Relaxed structures from a DFT study of As on O's site at the threading screw (c-type) dislocation in ZnO (P63mc)

They can include metastable forms and reference structures, such as a clean host or a free molecule. Learned potentials proposed many of the starting structures, and made any amorphous part.

The defect in the dipole's cell (AsO335Zn336, charge +2, net moment 1 μB), relaxed in r2SCAN:
672
Lattice="17.7143 -19.567 2.6031 20.9673 19.567 -2.603 0 0 10.4225" pbc="T T T"
O 27.66 12.134 -1.492
O 18.056 12.113 -1.355
O 24.46 12.138 -1.29
O 16.442 14.911 -1.279
O 21.251 12.126 -1.241
O 19.635 14.953 -1.09
O 22.857 14.953 -1.071
Zn 14.763 10.222 -1.038
Zn 16.397 7.473 -0.855
Zn 27.704 10.258 -0.917
Zn 26.076 7.462 -0.791
Zn 18.015 10.227 -0.774
Zn 16.393 12.984 -0.805
O 21.224 17.757 -0.777
Zn 19.613 7.432 -0.676
Zn 22.848 7.449 -0.656
Zn 21.24 10.239 -0.667
Zn 24.471 10.256 -0.717
Zn 26.105 13.052 -0.699
Zn 17.984 4.649 -0.598
Zn 24.46 4.659 -0.573
Zn 19.632 13.036 -0.602
Zn 22.867 13.044 -0.574
Zn 21.222 4.653 -0.505
Zn 18.002 15.814 -0.432
Zn 21.252 15.829 -0.349
O 35.622 1.854 -0.191
O 5.127 4.652 -0.106
Zn 27.503 -0.814 0.144
Zn 1.885 0.903 0.13
Zn 5.124 0.897 0.106
O 8.304 4.784 0.083
Zn 14.573 -0.884 0.158
Zn 8.32 0.852 0.185
Zn 37.321 0.895 0.212
O 9.768 2.14 0.164
O 32.35 1.889 0.313
O 34.07 4.668 0.264
O 29.016 -2.117 0.416
Zn 34.057 0.843 0.413
O 9.994 7.472 0.422
Zn 16.334 -3.66 0.494
Zn 6.733 3.668 0.502
Zn 26.004 -3.659 0.561
O 11.647 4.657 0.597
O 11.6 10.283 0.589
Zn 30.737 -1.265 0.733
Zn 11.538 1.552 0.738
O 30.834 4.683 0.721
O 30.998 -4.684 0.793
Zn 13.124 -3.579 0.839
O 13.213 7.477 0.789
Zn 9.828 3.93 0.922
Zn 8.281 6.582 0.857
O 29.246 7.469 0.911
O 14.809 10.28 0.942
Zn 27.579 -6.627 0.987
Zn 29.188 -4.031 0.965
Zn 32.535 3.749 1.036
O 8.288 -4.605 1.085
O 13.444 2.002 1.061
O 14.83 4.703 1.125
O 16.424 7.471 1.122
O 27.638 10.257 1.061
Zn 11.571 -6.489 1.234
O 9.963 -1.704 1.201
O 29.197 1.894 1.15
O 27.603 4.679 1.164
Zn 11.538 6.527 1.218
O 26.019 7.464 1.186
O 18.033 10.256 1.201
O 16.44 13.051 1.168
O 19.612 7.43 1.3
O 22.818 7.451 1.322
O 21.228 10.264 1.309
O 24.432 10.281 1.261
O 26.05 13.1 1.281
Zn 9.957 -9.308 1.38
Zn 30.87 -6.568 1.415
O 5.113 -4.607 1.413
O 32.485 -1.883 1.442
Zn 30.922 1.074 1.407
O 17.985 4.611 1.38
O 24.411 4.642 1.406
Zn 30.925 6.554 1.358
Zn 13.138 9.335 1.402
O 19.64 13.083 1.374
O 22.841 13.088 1.403
Zn 9.981 -3.68 1.501
O 21.202 4.619 1.473
Zn 29.311 9.341 1.537
O 18.048 15.892 1.544
Zn 8.36 -6.498 1.61
O 6.721 -1.803 1.581
O 16.343 1.771 1.64
O 26.023 1.861 1.581
Zn 13.145 3.829 1.645
Zn 29.3 3.822 1.593
Zn 14.75 12.128 1.583
O 21.248 15.889 1.627
O 19.575 1.809 1.715
O 22.811 1.82 1.719
Zn 14.752 6.585 1.652
Zn 27.684 6.574 1.709
Zn 16.372 9.338 1.717
Zn 27.68 12.096 1.749
Zn 32.466 -3.815 1.838
O 3.506 -1.806 1.762
O 35.669 -1.797 1.823
Zn 26.069 9.334 1.8
Zn 17.971 6.513 1.894
Zn 24.448 6.541 1.934
Zn 19.616 9.302 1.898
Zn 22.847 9.325 1.927
Zn 18.022 12.091 1.878
Zn 24.474 12.127 1.945
Zn 16.432 14.842 1.924
Zn 6.774 -3.732 2.008
O 17.898 -0.992 2.049
O 21.147 -0.975 2.032
O 24.351 -0.965 2.039
Zn 16.328 3.72 1.976
Zn 26.058 3.785 2.018
Zn 21.216 6.52 1.993
Zn 21.244 12.108 1.991
O 27.394 -0.848 2.103
O 1.87 0.979 2.112
O 5.137 0.99 2.093
Zn 19.645 14.889 2.147
Zn 3.528 -3.731 2.193
O 14.544 -1.047 2.189
Zn 11.065 -0.624 2.25
O 8.362 1.025 2.186
O 37.28 0.978 2.193
Zn 27.682 1.079 2.236
Zn 19.573 3.733 2.153
Zn 22.82 3.743 2.161
Zn 22.871 14.903 2.162
O 19.564 -3.758 2.335
Zn 8.274 -0.914 2.272
Zn 14.622 0.959 2.265
O 22.817 -3.755 2.359
Zn 17.947 0.946 2.425
Zn 21.189 0.954 2.448
Zn 24.443 0.977 2.408
O 33.975 0.982 2.414
Zn 21.274 17.683 2.446
O 19.586 -14.92 2.455
O 21.197 -6.534 2.534
O 16.315 -3.754 2.471
Zn 1.902 -0.95 2.524
Zn 5.141 -0.951 2.451
Zn 34.001 -0.997 2.511
O 6.754 3.763 2.491
O 16.323 -14.929 2.574
O 17.964 -12.139 2.638
O 21.209 -12.123 2.6
O 19.584 -9.332 2.628
O 17.961 -6.534 2.588
O 24.451 -6.529 2.646
O 26.076 -3.719 2.551
Zn 37.327 -0.959 2.566
O 24.424 -12.08 2.719
O 16.354 -9.343 2.747
O 22.817 -9.308 2.665
Zn 28.821 -1.949 2.69
O 11.549 1.138 2.684
O 14.731 -12.116 2.83
O 14.727 -6.572 2.797
O 13.076 -3.794 2.826
Zn 16.269 -1.808 2.822
Zn 19.522 -1.835 2.765
Zn 22.736 -1.831 2.781
Zn 3.51 1.827 2.825
O 8.349 6.578 2.832
O 26.071 -9.332 2.866
Zn 25.866 -1.789 2.919
Zn 6.728 1.831 2.916
O 9.952 3.862 2.873
Zn 21.214 -15.888 3.006
O 13.114 -9.316 3.015
O 27.676 -6.55 2.961
Zn 21.174 -4.632 3.035
O 29.292 -3.794 2.962
Zn 35.701 1.793 3.029
O 32.43 3.744 3.018
Zn 17.986 -15.884 3.05
O 11.497 -12.106 3.146
Zn 17.957 -4.627 3.094
Zn 24.397 -4.629 3.13
Zn 5.102 4.629 3.115
Zn 14.762 -15.903 3.248
Zn 19.6 -13.086 3.191
Zn 22.81 -13.087 3.231
Zn 19.584 -7.45 3.21
Zn 22.791 -7.432 3.243
O 11.498 -6.504 3.213
Zn 9.823 1.93 3.213
O 11.601 6.508 3.199
Zn 16.378 -13.087 3.307
Zn 17.992 -10.279 3.297
Zn 21.197 -10.266 3.258
Zn 16.389 -7.462 3.335
Zn 14.769 -4.672 3.296
O 30.857 6.517 3.338
Zn 24.391 -10.239 3.383
O 9.894 -9.304 3.358
Zn 25.985 -7.466 3.445
O 30.928 -6.443 3.398
Zn 27.574 -4.665 3.435
Zn 13.186 -1.933 3.391
Zn 8.256 4.688 3.389
O 13.205 9.308 3.382
Zn 14.779 -10.253 3.49
O 9.776 -3.828 3.47
O 30.709 0.927 3.461
Zn 32.606 1.89 3.513
Zn 34.15 4.652 3.478
O 29.255 9.319 3.516
Zn 13.173 -13.044 3.572
Zn 13.173 -7.443 3.637
O 8.261 -6.538 3.59
O 13.142 3.592 3.613
O 29.211 3.774 3.583
O 14.787 6.466 3.626
Zn 9.924 7.449 3.638
O 14.845 12.108 3.565
Zn 27.642 -10.236 3.651
O 27.634 6.538 3.687
O 16.419 9.286 3.695
O 27.644 12.114 3.726
Zn 11.566 -10.24 3.798
Zn 29.25 -7.425 3.794
Zn 11.55 -4.618 3.805
O 32.589 -3.691 3.827
O 26.038 9.322 3.777
Zn 11.536 10.252 3.824
Zn 11.478 4.646 3.851
O 18.005 6.462 3.872
O 24.431 6.496 3.913
O 19.639 9.282 3.875
O 22.844 9.308 3.905
O 18.057 12.096 3.853
O 24.46 12.143 3.922
O 16.469 14.909 3.896
Zn 9.96 -7.443 4.006
Zn 30.817 -4.573 4.01
O 6.694 -3.637 3.996
O 11.351 -1.356 3.962
O 16.371 3.646 3.954
O 26.025 3.7 4.002
Zn 30.933 4.67 3.961
O 21.226 6.479 3.97
Zn 13.122 7.44 4.038
O 21.254 12.119 3.97
O 19.593 3.674 4.13
O 22.817 3.679 4.14
Zn 29.313 7.466 4.141
O 19.655 14.931 4.127
O 22.871 14.95 4.141
O 3.486 -3.668 4.171
O 27.55 0.919 4.227
Zn 14.761 10.222 4.174
Zn 9.567 -2.133 4.338
O 8.191 -0.778 4.251
O 14.611 0.839 4.263
Zn 12.771 1.73 4.329
Zn 14.688 4.61 4.318
Zn 27.696 10.241 4.305
Zn 8.289 -4.753 4.371
O 5.081 -0.868 4.429
O 17.933 0.888 4.402
O 21.184 0.89 4.427
O 24.41 0.883 4.394
Zn 29.094 2.052 4.381
Zn 27.653 4.731 4.406
Zn 16.354 7.421 4.352
Zn 26.058 7.475 4.426
Zn 17.999 10.208 4.431
Zn 16.405 12.994 4.399
O 21.282 17.748 4.427
O 29.34 -1.369 4.494
O 1.89 -0.88 4.5
O 37.378 -0.873 4.541
O 34.216 -0.838 4.522
Zn 19.591 7.424 4.532
Zn 21.229 10.234 4.545
Zn 24.462 10.263 4.497
Zn 26.102 13.061 4.515
Zn 5.128 -4.648 4.64
Zn 17.937 4.632 4.615
Zn 24.429 4.678 4.648
Zn 22.83 7.454 4.558
Zn 19.632 13.017 4.611
Zn 22.865 13.043 4.64
O 19.579 -1.882 4.746
As 30.843 -0.46 4.692
Zn 21.194 4.653 4.705
Zn 32.681 -1.995 4.759
O 16.341 -1.879 4.809
O 22.834 -1.883 4.761
O 3.527 1.878 4.805
Zn 16.236 1.854 4.77
Zn 18.021 15.788 4.778
Zn 6.7 -1.863 4.908
O 26.103 -1.867 4.893
O 6.827 1.871 4.899
Zn 19.545 1.874 4.936
Zn 22.793 1.882 4.943
Zn 25.996 1.932 4.86
Zn 21.265 15.822 4.858
O 17.957 -15.823 5.029
O 21.213 -15.818 4.986
O 21.208 -4.656 5.014
Zn 3.509 -1.877 5.001
Zn 35.795 -1.905 5.01
O 35.666 1.875 5.017
O 17.955 -4.657 5.073
O 24.475 -4.654 5.111
O 10.158 1.891 5.143
O 5.155 4.644 5.097
O 14.701 -15.844 5.228
O 19.591 -13.043 5.169
O 22.829 -13.032 5.21
O 21.209 -10.241 5.236
O 19.586 -7.451 5.189
O 22.83 -7.436 5.222
O 16.34 -13.052 5.286
O 17.977 -10.268 5.275
O 16.374 -7.496 5.312
O 14.786 -4.776 5.274
Zn 17.963 -0.889 5.276
Zn 21.19 -0.896 5.268
Zn 24.413 -0.867 5.307
Zn 27.652 -0.774 5.308
Zn 1.905 0.908 5.341
Zn 5.165 0.9 5.322
O 24.438 -10.231 5.358
O 26.052 -7.47 5.421
O 27.708 -4.684 5.424
O 13.325 -2.129 5.363
Zn 14.774 -0.843 5.377
Zn 8.505 0.892 5.393
Zn 37.344 0.897 5.425
O 8.413 4.658 5.358
Zn 17.978 -17.742 5.474
O 13.109 -13.038 5.55
O 14.727 -10.25 5.469
O 32.47 1.991 5.475
O 34.088 4.702 5.456
O 27.705 -10.233 5.629
O 13.101 -7.458 5.619
Zn 19.582 -3.681 5.568
Zn 22.809 -3.686 5.583
Zn 34.115 0.868 5.631
O 10.006 7.453 5.617
Zn 19.599 -14.943 5.687
Zn 16.357 -3.662 5.684
Zn 6.751 3.666 5.732
Zn 16.373 -14.948 5.803
Zn 21.2 -12.121 5.833
O 11.5 -10.254 5.778
O 29.335 -7.428 5.779
Zn 17.983 -6.484 5.815
Zn 21.19 -6.484 5.77
O 11.447 -4.643 5.801
Zn 26.026 -3.664 5.756
O 11.637 4.653 5.822
O 11.597 10.256 5.801
Zn 17.992 -12.141 5.871
Zn 19.591 -9.305 5.861
Zn 22.795 -9.291 5.902
Zn 24.405 -6.482 5.889
Zn 11.56 -1.531 5.95
O 30.822 4.663 5.946
Zn 24.39 -12.106 5.967
Zn 16.397 -9.338 5.985
O 9.884 -7.456 5.988
O 30.985 -4.608 6.018
O 13.202 7.45 6.013
Zn 14.785 -12.12 6.06
Zn 26.015 -9.337 6.098
Zn 14.812 -6.574 6.052
Zn 13.266 -3.92 6.119
Zn 9.964 3.592 6.064
Zn 8.334 6.494 6.051
O 29.242 7.478 6.121
Zn 13.171 -9.318 6.247
Zn 27.599 -6.58 6.163
O 14.812 10.249 6.15
O 8.27 -4.685 6.345
O 9.654 -1.987 6.28
Zn 32.572 3.811 6.279
O 14.812 4.618 6.289
O 16.411 7.436 6.327
O 27.653 10.295 6.283
Zn 11.572 -12.113 6.383
Zn 11.559 -6.516 6.418
Zn 29.191 -4.106 6.421
Zn 30.831 1.332 6.372
O 13.137 1.724 6.396
O 29.031 2.002 6.353
O 27.591 4.704 6.383
O 26.018 7.483 6.403
O 18.04 10.218 6.406
O 16.467 12.979 6.373
Zn 11.523 6.496 6.455
O 19.621 7.419 6.51
O 22.83 7.443 6.536
O 21.236 10.26 6.523
O 24.438 10.291 6.474
O 26.066 13.116 6.493
Zn 9.962 -9.319 6.591
Zn 30.896 -6.554 6.605
O 5.117 -4.599 6.618
O 17.99 4.612 6.597
O 24.435 4.615 6.627
Zn 30.919 6.554 6.561
Zn 13.138 9.311 6.611
O 19.648 13.074 6.59
O 22.851 13.093 6.616
Zn 13.118 3.696 6.707
O 21.216 4.611 6.684
O 32.702 -1.814 6.788
O 16.376 1.813 6.766
O 26.061 1.769 6.843
Zn 14.741 6.507 6.825
Zn 29.316 9.352 6.75
Zn 14.761 12.092 6.801
O 18.053 15.887 6.764
O 21.26 15.892 6.836
Zn 8.35 -6.572 6.861
Zn 9.957 -3.814 6.859
O 6.758 -1.757 6.879
O 19.59 1.808 6.917
O 22.83 1.801 6.926
Zn 29.275 3.875 6.902
Zn 27.679 6.595 6.936
Zn 16.372 9.304 6.919
Zn 32.519 -3.784 7.023
O 3.531 -1.801 6.981
O 35.822 -1.837 6.999
Zn 26.082 9.357 7.013
Zn 17.974 6.514 7.103
Zn 24.461 6.526 7.145
Zn 19.629 9.287 7.11
Zn 22.858 9.321 7.137
Zn 18.05 12.044 7.092
Zn 6.777 -3.709 7.208
O 21.212 -0.982 7.248
Zn 16.33 3.74 7.199
Zn 26.084 3.731 7.223
Zn 21.225 6.513 7.204
Zn 21.259 12.105 7.204
Zn 24.492 12.14 7.154
Zn 16.509 14.74 7.174
O 27.898 -1.112 7.338
O 17.951 -0.983 7.262
O 24.49 -0.997 7.28
O 1.893 0.983 7.325
O 5.171 1.003 7.305
Zn 3.537 -3.728 7.411
O 14.732 -1.007 7.376
Zn 12.021 0.659 7.45
O 37.303 0.976 7.413
O 8.534 1.059 7.425
Zn 19.583 3.732 7.357
Zn 22.832 3.729 7.372
Zn 19.664 14.885 7.354
Zn 22.89 14.911 7.372
O 17.969 -17.686 7.456
O 19.586 -3.754 7.548
Zn 8.485 -0.951 7.499
Zn 14.822 0.93 7.463
Zn 27.724 0.919 7.452
O 22.837 -3.763 7.562
Zn 17.959 0.957 7.622
Zn 24.44 0.952 7.647
O 34.024 0.986 7.631
O 19.601 -14.918 7.667
O 21.209 -6.538 7.747
O 16.338 -3.754 7.674
O 26.092 -3.783 7.729
Zn 1.938 -0.944 7.744
Zn 5.163 -0.936 7.68
Zn 31.531 -0.645 7.729
Zn 21.197 0.951 7.66
O 6.769 3.762 7.71
Zn 21.287 17.68 7.668
O 16.339 -14.916 7.783
O 17.973 -12.136 7.85
O 21.224 -12.13 7.812
O 19.593 -9.335 7.839
O 17.971 -6.539 7.796
Zn 34.316 -0.954 7.769
Zn 37.422 -0.957 7.791
O 24.463 -12.129 7.941
O 22.833 -9.327 7.878
O 24.456 -6.537 7.865
O 11.55 -1.104 7.888
O 14.739 -12.103 8.037
O 16.361 -9.34 7.961
O 14.747 -6.563 8.028
Zn 19.576 -1.829 7.979
Zn 22.821 -1.837 7.983
Zn 26.103 -1.831 8.022
Zn 3.538 1.836 8.029
O 8.362 6.581 8.025
O 26.073 -9.353 8.072
O 27.681 -6.584 8.135
O 13.142 -3.843 8.07
Zn 16.363 -1.824 8.096
Zn 6.808 1.815 8.064
O 10.012 3.811 8.051
Zn 21.231 -15.885 8.216
O 13.113 -9.311 8.225
Zn 21.195 -4.633 8.247
Zn 35.735 1.827 8.246
Zn 17.996 -15.877 8.259
Zn 17.983 -4.632 8.294
O 29.28 -3.865 8.314
O 30.882 1.088 8.318
O 32.487 3.787 8.255
Zn 5.119 4.622 8.337
Zn 14.771 -15.881 8.447
Zn 19.608 -13.085 8.404
Zn 22.823 -13.097 8.447
O 11.495 -12.1 8.363
Zn 19.595 -7.452 8.421
O 11.497 -6.488 8.4
Zn 24.406 -4.631 8.356
Zn 13.271 -1.913 8.402
O 11.598 6.517 8.435
Zn 16.384 -13.077 8.518
Zn 17.999 -10.278 8.512
Zn 21.205 -10.273 8.47
Zn 22.8 -7.448 8.456
Zn 8.316 4.678 8.527
O 30.854 6.51 8.539
Zn 24.406 -10.277 8.59
O 9.896 -9.282 8.571
Zn 16.408 -7.466 8.561
O 30.932 -6.519 8.581
Zn 14.836 -4.676 8.582
Zn 9.896 1.946 8.612
O 13.206 9.317 8.592
Zn 14.781 -10.243 8.704
Zn 25.992 -7.489 8.653
Zn 27.511 -4.728 8.701
Zn 29.152 -1.962 8.687
Zn 32.606 1.918 8.737
O 13.321 3.847 8.676
Zn 34.192 4.68 8.71
O 29.257 9.315 8.726
Zn 13.184 -13.022 8.787
Zn 13.172 -7.435 8.838
O 8.312 -6.445 8.835
O 9.959 -3.568 8.827
O 14.839 6.554 8.805
O 14.834 12.106 8.784
Zn 27.639 -10.264 8.862
O 29.249 3.671 8.869
O 27.65 6.5 8.911
Zn 9.919 7.444 8.862
O 16.436 9.322 8.899
Zn 11.564 -10.231 9.014
Zn 29.24 -7.452 9.008
O 32.685 -3.898 8.975
Zn 11.544 4.625 9.022
O 26.05 9.316 8.988
Zn 11.531 10.239 9.03
Zn 11.62 -4.631 9.056
O 18.023 6.476 9.084
O 24.445 6.483 9.122
O 19.646 9.29 9.088
O 22.85 9.305 9.114
Zn 9.978 -7.424 9.24
Zn 30.904 -4.672 9.229
O 6.73 -3.632 9.185
O 31.008 -1.61 9.243
O 11.74 1.387 9.166
O 16.407 3.649 9.188
O 26.05 3.666 9.2
Zn 30.942 4.663 9.165
O 21.239 6.479 9.181
Zn 13.138 7.448 9.23
O 19.622 3.673 9.336
O 22.837 3.672 9.348
O 3.511 -3.667 9.388
O 14.9 0.792 9.444
O 27.684 0.808 9.441
Zn 29.316 7.461 9.356
Zn 8.418 -4.594 9.536
O 8.495 -0.828 9.496
Zn 29.39 1.825 9.538
Zn 13.529 2.148 9.54
Zn 6.755 -7.415 9.559
Zn 10.347 -1.714 9.557
O 18.019 0.876 9.6
O 21.224 0.886 9.637
O 24.451 0.878 9.621
Zn 27.693 4.671 9.61
Zn 14.815 4.762 9.574
O 1.912 -0.891 9.721
O 5.166 -0.88 9.655
O 34.185 -0.873 9.748
O 37.368 -0.888 9.767
Zn 5.173 -4.628 9.853
Zn 32.823 -2.225 9.894
O 19.539 -1.882 9.958
O 22.787 -1.896 9.959
O 26.016 -1.922 10.004
Zn 6.87 -1.843 10.008
O 3.498 1.877 10.01
Zn 26.09 1.89 10.024
O 16.248 -1.865 10.079
O 6.746 1.885 10.052
Zn 16.403 1.87 10.091
O 17.97 -15.816 10.239
O 21.224 -15.81 10.194
O 21.185 -4.658 10.226
Zn 3.562 -1.87 10.205
Zn 19.604 1.879 10.157
Zn 22.832 1.879 10.163
O 24.445 -4.659 10.336
O 17.922 -4.649 10.277
O 12.914 -1.88 10.333
Zn 35.799 -1.921 10.275
O 14.722 -15.824 10.431
O 19.589 -13.035 10.381
O 22.828 -13.04 10.423
O 21.2 -10.241 10.447
O 19.567 -7.445 10.4
O 22.815 -7.441 10.433
O 16.343 -13.039 10.498
O 17.961 -10.248 10.489
O 16.331 -7.447 10.536
Zn 17.913 -0.893 10.489
Zn 21.16 -0.902 10.473
Zn 24.383 -0.9 10.479
O 24.427 -10.244 10.564
O 26.033 -7.503 10.628
O 14.67 -4.65 10.551
Zn 18.002 -17.732 10.682
O 14.723 -10.234 10.681
O 27.593 -4.797 10.655
O 13.12 -13.018 10.763
O 27.697 -10.243 10.843
O 13.084 -7.447 10.816
Zn 19.559 -3.682 10.778
Zn 22.787 -3.687 10.8
Zn 19.612 -14.935 10.898
Zn 16.393 -14.934 11.015
Zn 21.203 -12.121 11.044
O 11.497 -10.248 10.991
O 29.32 -7.447 10.995
Zn 17.969 -6.474 11.033
Zn 21.18 -6.486 10.979
O 11.453 -4.642 11.027
Zn 17.992 -12.124 11.082
Zn 19.586 -9.3 11.073
Zn 22.792 -9.297 11.109
Zn 24.401 -6.493 11.087
Zn 24.399 -12.122 11.165
Zn 16.382 -9.3 11.195
O 9.893 -7.44 11.214
Zn 14.754 -6.488 11.246
Zn 14.793 -12.1 11.275
Zn 26.002 -9.358 11.31
Zn 13.166 -9.299 11.458
Zn 11.567 -12.11 11.589
O 17.948 -17.693 12.664
